DFT results

Q: What does HISS give for a Ga dangling bond (backed by two As and one O) with added OH near the interface of Al2O3 on cation-terminated In0.5Ga0.5As(001) (0.4 Å into the In0.5Ga0.5As from interface 1, the upper cation-terminated (001) face of In0.5Ga0.5As against Al2O3) (remark: one site in one model; the site was built around H, so may be tight; a lower structure may be missing; not checked against measurements)?
A: The binding energy (positive if bound) relative to a free OH radical (charge 0 before and after) is 4.16 eV, the binding energy (positive if bound) relative to a free OH radical (Fermi level at the VBM of In0.5Ga0.5As) is 3.15 eV, the binding energy (positive if bound) relative to a free OH radical (Fermi level at mid-gap of In0.5Ga0.5As) is 3.57 eV and the binding energy (positive if bound) relative to a free OH radical (Fermi level at the CBM of In0.5Ga0.5As) is 3.99 eV.